Calculated properties

transition-state theory on r2SCAN+rVV10 run on borophosphosilicate glass (Si28B6P4O75, B:P:Si = 3:2:14), one Kr atom, at the bottleneck of one simulation cell, in a ring of 7 Si, 1 B, 3 P and 11 O atoms, centered 2.3 Å from the nearest atom of the unperturbed glass, shortest contact Kr–O 2.76 Å (remark: not checked against measurements; the glass is a bond-switching model; uncertain by an order of magnitude or more; a real film may be far more permeable) finished: decimal logarithm of the permeability P (mol m⁻¹ s⁻¹ Pa⁻¹) of that simulation cell in the dilute-gas limit at 25 °C = -31.6, decimal logarithm of the permeability P (mol m⁻¹ s⁻¹ Pa⁻¹) of that simulation cell in the dilute-gas limit at 200 °C = -25.0, decimal logarithm of the permeability P (mol m⁻¹ s⁻¹ Pa⁻¹) of that simulation cell in the dilute-gas limit at 400 °C = -21.7, decimal logarithm of the permeability P (mol m⁻¹ s⁻¹ Pa⁻¹) of that simulation cell in the dilute-gas limit at 900 °C = -18.3
transition-state theory on PBE0-D3(BJ) on r2SCAN+rVV10 geometries run on hydrogenated amorphous silicon nitride (SiN:H) with 20% H (modelled as Si44N62H26), one triplet O2 molecule (remark: not checked against measurements; the glass is a bond-switching model; the search can miss sites where the gas takes an electron or reacts; for the intact gas, which may also react with the glass; may be too low, as a cell with no path isn't counted; uncertain by an order of magnitude or more; a real film may be far more permeable; in some cells the gas is partly an ion, which semilocal DFT favours, or some of the gas's spin passes to the glass) finished: log10 P (P in mol m⁻¹ s⁻¹ Pa⁻¹, dilute gas, 25 °C, median of 4 cells) = -51.4, log10 P (P in mol m⁻¹ s⁻¹ Pa⁻¹, dilute gas, 200 °C, median of 4 cells) = -38.2, log10 P (P in mol m⁻¹ s⁻¹ Pa⁻¹, dilute gas, 400 °C, median of 4 cells) = -31.4
transition-state theory on r2SCAN+rVV10 run on amorphous SiO2 structure of typical density obtained via bond-switching moves, one Ar atom, at the bottleneck of one simulation cell, within a ring of 7 Si and 7 O, centered 2.22 Å from the nearest atom of the unperturbed glass, shortest contact Ar···O 2.62 Å (remark: this method missed its lab check on average over such films; the glass is a bond-switching model; uncertain by an order of magnitude or more; this model of silica is too open, and so too permeable) finished: decimal logarithm of the permeability P (mol m⁻¹ s⁻¹ Pa⁻¹) of that simulation cell in the dilute-gas limit at 25 °C = -36.9, decimal logarithm of the permeability P (mol m⁻¹ s⁻¹ Pa⁻¹) of that simulation cell in the dilute-gas limit at 200 °C = -28.5, decimal logarithm of the permeability P (mol m⁻¹ s⁻¹ Pa⁻¹) of that simulation cell in the dilute-gas limit at 400 °C = -24.3, decimal logarithm of the permeability P (mol m⁻¹ s⁻¹ Pa⁻¹) of that simulation cell in the dilute-gas limit at 900 °C = -20.0
transition-state theory on r2SCAN on r2SCAN+rVV10 geometries run on organosilicate glass (SiCOH) with CH3/Si = 2/3 (Si27C18O45H54 model), one HCl molecule (remark: not checked against measurements; the glass is a bond-switching model; may hold only below about 10^5 Pa; uncertain by an order of magnitude or more; a real film may be far more permeable; in some cells one of the path's saddles is unconfirmed, so the barrier may be too low, or a lower path may be missing, or the top is approximate, as no saddle converged, or what the saddle joins is unconfirmed) finished: log10 P (P in mol m⁻¹ s⁻¹ Pa⁻¹, dilute gas, 25 °C, median of 5 cells) = -19.8
transition-state theory on PBE0-D3(BJ) on r2SCAN+rVV10 geometries run on amorphous Si28B24N54C8H10 cell representing SiBCN with 8 at.% H, one Kr atom (remark: not checked against measurements; the glass is a bond-switching model; uncertain by an order of magnitude or more; a real film may be far more permeable) finished: log10 P (P in mol m⁻¹ s⁻¹ Pa⁻¹, dilute gas, 200 °C, median of 5 cells) = -36.3, log10 P (P in mol m⁻¹ s⁻¹ Pa⁻¹, dilute gas, 400 °C, median of 5 cells) = -29.8
transition-state theory on r2SCAN+rVV10 run on hydrogenated amorphous silicon carbonitride (SiCN:H) with 39% H (modelled as Si36N22C28H54), one NH3 molecule, at one cell's bottleneck, centred 1.88 Å from the nearest atom of the undisturbed glass, closest contact H to H 1.65 Å (remark: not checked against measurements; the glass is a bond-switching model; may hold only below about 10^4 Pa; a lower path may be missing; uncertain by an order of magnitude or more; a real film may be far more permeable) finished: decimal logarithm of the permeability P (mol m⁻¹ s⁻¹ Pa⁻¹) of that simulation cell in the dilute-gas limit at 25 °C = -18.5
transition-state theory on rev-vdW-DF2 on r2SCAN+rVV10 geometries run on fluorosilicate glass (SiOF) with 7% F (modelled as Si36F8O68), one HF molecule (remark: not checked against measurements; the glass is a bond-switching model; uncertain by an order of magnitude or more; a real film may be far more permeable; in some cells the gas only turns or shifts at the saddle) finished: log10 P (P in mol m⁻¹ s⁻¹ Pa⁻¹, dilute gas, 200 °C, median of 5 cells) = -15.4, log10 P (P in mol m⁻¹ s⁻¹ Pa⁻¹, dilute gas, 400 °C, median of 5 cells) = -15.2, log10 P (P in mol m⁻¹ s⁻¹ Pa⁻¹, dilute gas, 900 °C, median of 5 cells) = -14.9
transition-state theory on r2SCAN+rVV10 run on HfO2 (amorphous), one Ar atom, at the bottleneck of one simulation cell, within a ring of 4 Hf and 4 O, centered 1.78 Å from the nearest atom of the unperturbed glass, shortest contact Ar···O 2.40 Å (remark: not checked against measurements; a learned potential made the glass; bonds of the glass change; a lower path may be missing; uncertain by an order of magnitude or more; a real film may be far more permeable) finished: decimal logarithm of the permeability P (mol m⁻¹ s⁻¹ Pa⁻¹) of that simulation cell in the dilute-gas limit at 25 °C = -102.5, decimal logarithm of the permeability P (mol m⁻¹ s⁻¹ Pa⁻¹) of that simulation cell in the dilute-gas limit at 200 °C = -70.0, decimal logarithm of the permeability P (mol m⁻¹ s⁻¹ Pa⁻¹) of that simulation cell in the dilute-gas limit at 400 °C = -53.5
transition-state theory on r2SCAN+rVV10 run on amorphous Si40O40N18C10H14 cell representing SiOCN with 11 at.% H, one HCl molecule (remark: not checked against measurements; the glass is a bond-switching model; may hold only below about 10^3 Pa; for the intact gas, which may also react with the glass; uncertain by an order of magnitude or more; a real film may be far more permeable) finished: log10 P (P in mol m⁻¹ s⁻¹ Pa⁻¹, dilute gas, 25 °C, median of 5 cells) = -34.4
transition-state theory on r2SCAN+rVV10 run on a-SiOₓ (x = 1.75, Si40O70 model), one H2O molecule, at the bottleneck of one simulation cell, within a ring of 11 Si and 9 O, centered 2.03 Å from the nearest atom of the unperturbed glass, shortest contact H···O 1.68 Å (remark: not checked against measurements; the glass is a bond-switching model; may hold only below about 10^3 Pa; uncertain by an order of magnitude or more; a real film may be far more permeable) finished: decimal logarithm of the permeability P (mol m⁻¹ s⁻¹ Pa⁻¹) of that simulation cell in the dilute-gas limit at 25 °C = -21.4
transition-state theory on r2SCAN+rVV10 run on borosilicate glass with a 4:15 molar ratio of boron to silicon (model composition Si30B8O72), one Ar atom (remark: not checked against measurements; the glass is a bond-switching model; uncertain by an order of magnitude or more; a real film may be far more permeable) finished: log10 P (P in mol m⁻¹ s⁻¹ Pa⁻¹, dilute gas, 200 °C, median of 5 cells) = -23.7, log10 P (P in mol m⁻¹ s⁻¹ Pa⁻¹, dilute gas, 400 °C, median of 5 cells) = -20.8, log10 P (P in mol m⁻¹ s⁻¹ Pa⁻¹, dilute gas, 900 °C, median of 5 cells) = -17.9
transition-state theory on r2SCAN+rVV10 run on hydrogenated amorphous SiC with 42 atomic percent hydrogen (simulated as Si40C44H60), one triplet O2 molecule, bottleneck of one cell, ring atoms: 9 Si and 9 C, center to nearest atom of unperturbed glass: 1.55 Å, shortest contact: 1.79 Å for O–H (remark: not checked against measurements; the glass is a bond-switching model; the search can miss sites where the gas takes an electron or reacts; uncertain by an order of magnitude or more; a real film may be far more permeable) finished: decimal logarithm of the permeability P (mol m⁻¹ s⁻¹ Pa⁻¹) of that simulation cell in the dilute-gas limit at 25 °C = -42.3, decimal logarithm of the permeability P (mol m⁻¹ s⁻¹ Pa⁻¹) of that simulation cell in the dilute-gas limit at 200 °C = -32.3, decimal logarithm of the permeability P (mol m⁻¹ s⁻¹ Pa⁻¹) of that simulation cell in the dilute-gas limit at 400 °C = -27.2
transition-state theory on r2SCAN+rVV10 run on amorphous Si4O5N2, one N2 molecule (remark: not checked against measurements; a learned potential made the glass; uncertain by an order of magnitude or more; a real film may be far more permeable) finished: log10 P (P in mol m⁻¹ s⁻¹ Pa⁻¹, dilute gas, 25 °C, median of 5 cells) = -45.1, log10 P (P in mol m⁻¹ s⁻¹ Pa⁻¹, dilute gas, 200 °C, median of 5 cells) = -34.0, log10 P (P in mol m⁻¹ s⁻¹ Pa⁻¹, dilute gas, 400 °C, median of 5 cells) = -28.4, log10 P (P in mol m⁻¹ s⁻¹ Pa⁻¹, dilute gas, 900 °C, median of 5 cells) = -22.5
transition-state theory on r2SCAN+rVV10 run on phosphosilicate glass with one P to eight Si (modelled as Si32P4O74), one Kr atom, at one cell's bottleneck, in a ring of 9 Si, 1 P and 10 O atoms, centred 2.29 Å from the nearest atom of the undisturbed glass, closest contact Kr to O 2.78 Å (remark: not checked against measurements; the glass is a bond-switching model; uncertain by an order of magnitude or more; a real film may be far more permeable) finished: decimal logarithm of the permeability P (mol m⁻¹ s⁻¹ Pa⁻¹) of that simulation cell in the dilute-gas limit at 25 °C = -40.3, decimal logarithm of the permeability P (mol m⁻¹ s⁻¹ Pa⁻¹) of that simulation cell in the dilute-gas limit at 200 °C = -30.7, decimal logarithm of the permeability P (mol m⁻¹ s⁻¹ Pa⁻¹) of that simulation cell in the dilute-gas limit at 400 °C = -25.8, decimal logarithm of the permeability P (mol m⁻¹ s⁻¹ Pa⁻¹) of that simulation cell in the dilute-gas limit at 900 °C = -20.9
transition-state theory on r2SCAN+rVV10 run on Ta2O5 (amorphous), one N2 molecule, in the limiting constriction of one cell, whose centre lies 2.17 Å from the nearest atom of the undistorted network, shortest contact 2.43 Å for N···O (remark: not checked against measurements; a learned potential made the glass; what the saddle joins is unconfirmed; the top is approximate, as no saddle converged; uncertain by an order of magnitude or more; a real film may be far more permeable) finished: decimal logarithm of the permeability P (mol m⁻¹ s⁻¹ Pa⁻¹) of that simulation cell in the dilute-gas limit at 25 °C = -60.1, decimal logarithm of the permeability P (mol m⁻¹ s⁻¹ Pa⁻¹) of that simulation cell in the dilute-gas limit at 200 °C = -43.6, decimal logarithm of the permeability P (mol m⁻¹ s⁻¹ Pa⁻¹) of that simulation cell in the dilute-gas limit at 400 °C = -35.2
transition-state theory on PBE0-D3(BJ) on r2SCAN+rVV10 geometries run on amorphous SiCN:H dielectric whose H atomic fraction is 21% (represented by Si46N32C26H28), one CH4 molecule (remark: not checked against measurements; the glass is a bond-switching model; for the intact gas, which may also react with the glass; uncertain by an order of magnitude or more; a real film may be far more permeable) finished: log10 P (P in mol m⁻¹ s⁻¹ Pa⁻¹, dilute gas, 25 °C, median of 5 cells) = -62.6, log10 P (P in mol m⁻¹ s⁻¹ Pa⁻¹, dilute gas, 200 °C, median of 5 cells) = -45.3, log10 P (P in mol m⁻¹ s⁻¹ Pa⁻¹, dilute gas, 400 °C, median of 5 cells) = -36.5
transition-state theory on r2SCAN+rVV10 run on Al3O3N (amorphous), one He atom, at one supercell's bottleneck, ringed by 5 Al, 1 N and 4 O atoms and centred 1.67 Å from the nearest atom of the empty host, with a closest He–O contact of 2.00 Å (remark: not checked against measurements; a learned potential made the glass; uncertain by an order of magnitude or more; a real film may be far more permeable) finished: decimal logarithm of the permeability P (mol m⁻¹ s⁻¹ Pa⁻¹) of that simulation cell in the dilute-gas limit at 25 °C = -43.4, decimal logarithm of the permeability P (mol m⁻¹ s⁻¹ Pa⁻¹) of that simulation cell in the dilute-gas limit at 200 °C = -32.3, decimal logarithm of the permeability P (mol m⁻¹ s⁻¹ Pa⁻¹) of that simulation cell in the dilute-gas limit at 400 °C = -26.6
transition-state theory on r2SCAN on r2SCAN+rVV10 geometries run on OSG (SiCOH) with one methyl group per three Si atoms (modeled as Si30C10O55H30), one NO molecule (remark: not checked against measurements; the glass is a bond-switching model; the search can miss sites where the gas takes an electron or reacts; uncertain by an order of magnitude or more; a real film may be far more permeable; in some cells the gas only turns or shifts at the saddle, or the top is approximate, as no saddle converged, or the barrier is only a lower bound for its path) finished: log10 P (P in mol m⁻¹ s⁻¹ Pa⁻¹, dilute gas, 25 °C, median of 5 cells) = -23.9, log10 P (P in mol m⁻¹ s⁻¹ Pa⁻¹, dilute gas, 200 °C, median of 5 cells) = -20.6, log10 P (P in mol m⁻¹ s⁻¹ Pa⁻¹, dilute gas, 400 °C, median of 5 cells) = -18.8
transition-state theory on rev-vdW-DF2 on r2SCAN+rVV10 geometries run on a-C:H with 36 at.% H (modeled as C96H54), one H2 molecule (remark: the same calculation in r2SCAN+rVV10 missed its lab check on average over such films; the glass is a bond-switching model; uncertain by an order of magnitude or more; a real film may be far more permeable) finished: log10 P (P in mol m⁻¹ s⁻¹ Pa⁻¹, dilute gas, 25 °C, median of 5 cells) = -26.4, log10 P (P in mol m⁻¹ s⁻¹ Pa⁻¹, dilute gas, 200 °C, median of 5 cells) = -21.5, log10 P (P in mol m⁻¹ s⁻¹ Pa⁻¹, dilute gas, 400 °C, median of 5 cells) = -19.1
transition-state theory on r2SCAN+rVV10 run on amorphous SiO2 with one OH group to six Si (modelled as Si36O75H6), one H2O molecule, at one cell's bottleneck, centred 2.34 Å from the nearest atom of the undisturbed glass, closest contact H to O 2.34 Å (remark: not checked against measurements; the glass is a bond-switching model; a lower path may be missing; uncertain by an order of magnitude or more; a real film may be far more permeable) finished: decimal logarithm of the permeability P (mol m⁻¹ s⁻¹ Pa⁻¹) of that simulation cell in the dilute-gas limit at 200 °C = -13.1, decimal logarithm of the permeability P (mol m⁻¹ s⁻¹ Pa⁻¹) of that simulation cell in the dilute-gas limit at 400 °C = -13.5
transition-state theory on r2SCAN+rVV10 run on a-SiOC (9 at.% C, H-free, Si42C10O64 supercell), one HF molecule, at one supercell's bottleneck, ringed by 10 Si, 1 C and 9 O atoms and centred 2.41 Å from the nearest atom of the empty host, with a closest H–O contact of 1.63 Å (remark: not checked against measurements; the glass is a bond-switching model; for the intact gas, which may also react with the glass; one of the path's saddles is unconfirmed, so the barrier may be too low; uncertain by an order of magnitude or more; a real film may be far more permeable) finished: decimal logarithm of the permeability P (mol m⁻¹ s⁻¹ Pa⁻¹) of that simulation cell in the dilute-gas limit at 200 °C = -13.4, decimal logarithm of the permeability P (mol m⁻¹ s⁻¹ Pa⁻¹) of that simulation cell in the dilute-gas limit at 400 °C = -13.9, decimal logarithm of the permeability P (mol m⁻¹ s⁻¹ Pa⁻¹) of that simulation cell in the dilute-gas limit at 900 °C = -14.2
transition-state theory on r2SCAN+rVV10 run on amorphous AlN, one H2 molecule, at one cell's bottleneck, in a ring of 3 Al and 3 N atoms, centred 1.74 Å from the nearest atom of the undisturbed glass, closest contact H to N 1.70 Å (remark: not checked against measurements; a learned potential made the glass; for the intact gas, which may also react with the glass; uncertain by an order of magnitude or more; a real film may be far more permeable) finished: decimal logarithm of the permeability P (mol m⁻¹ s⁻¹ Pa⁻¹) of that simulation cell in the dilute-gas limit at 25 °C = -91.9, decimal logarithm of the permeability P (mol m⁻¹ s⁻¹ Pa⁻¹) of that simulation cell in the dilute-gas limit at 200 °C = -63.0, decimal logarithm of the permeability P (mol m⁻¹ s⁻¹ Pa⁻¹) of that simulation cell in the dilute-gas limit at 400 °C = -48.4
transition-state theory on PBE0-D3(BJ) on r2SCAN+rVV10 geometries run on amorphous TiO2, one Ne atom (remark: not checked against measurements; a learned potential made the glass; uncertain by an order of magnitude or more; a real film may be far more permeable; in some cells the barrier is only a lower bound for its path, or the top is approximate, as no saddle converged) finished: log10 P (P in mol m⁻¹ s⁻¹ Pa⁻¹, dilute gas, 25 °C, median of 5 cells) = -49.9, log10 P (P in mol m⁻¹ s⁻¹ Pa⁻¹, dilute gas, 200 °C, median of 5 cells) = -36.7, log10 P (P in mol m⁻¹ s⁻¹ Pa⁻¹, dilute gas, 400 °C, median of 5 cells) = -30.0
transition-state theory on r2SCAN on r2SCAN+rVV10 geometries run on Si3N4 (amorphous), one Ne atom (remark: not checked against measurements; a learned potential made the glass; uncertain by an order of magnitude or more; a real film may be far more permeable; in some cells the top is approximate, as no saddle converged) finished: log10 P (P in mol m⁻¹ s⁻¹ Pa⁻¹, dilute gas, 25 °C, median of 5 cells) = -91.3, log10 P (P in mol m⁻¹ s⁻¹ Pa⁻¹, dilute gas, 200 °C, median of 5 cells) = -62.8, log10 P (P in mol m⁻¹ s⁻¹ Pa⁻¹, dilute gas, 400 °C, median of 5 cells) = -48.2, log10 P (P in mol m⁻¹ s⁻¹ Pa⁻¹, dilute gas, 900 °C, median of 5 cells) = -33.5
transition-state theory on PBE0-D3(BJ) on r2SCAN+rVV10 geometries run on carbon-bridged OSG (SiCOH) with bridging CH2:O = 1:3 (model Si32C16O48H32), one Xe atom (remark: not checked against measurements; the glass is a bond-switching model; uncertain by an order of magnitude or more; a real film may be far more permeable) finished: log10 P (P in mol m⁻¹ s⁻¹ Pa⁻¹, dilute gas, 200 °C, median of 5 cells) = -28.9, log10 P (P in mol m⁻¹ s⁻¹ Pa⁻¹, dilute gas, 400 °C, median of 5 cells) = -24.5